Calculations on tetragonal AgAl3As2Te2 [P-4m2] with DD-r2SCANH with spin-orbit coupling yield an excess of the least direct gap over the band gap by DD-r2SCANH of 0.03 eV. Calculations on zinc-blende CdSe (temperature: 150) with r2SCAN+rVV10 yield a lattice thermal conductivity along c at 150 K by the Boltzmann equation in r2SCAN of 18.66 W/(m K).